{"formula": "B₃Sb₂As", "sg": "Imm2", "xc": "DFT-LDA", "direction-averaged hole mass mh (harmonic mean) [mₑ]": 0.233}
{"formula": "WTiMoS₆", "case": "nanosheet", "xc": "GFN1-xTB (tight binding)", "remark": "doubtful: the gap is so narrow that the bands may be crossed or inverted", "calculated smallest valence-to-conduction band gap at the same k-point [eV]": 0.104}